Simulation summary

| Formula | System | Method | Remark | ¹⁷O QCC (C_Q) [MHz] |
|---|---|---|---|---|
| amorphous InGaZnO4 of low density (5.24 g/cm³) | O atom (bonded to 3 In and 1 Zn at 2.08 to 2.37 Å), defect-free, quenched sample 5 | LAK on r2SCAN geometries | such values missed their lab check; a learned potential made the glass | 3.77 |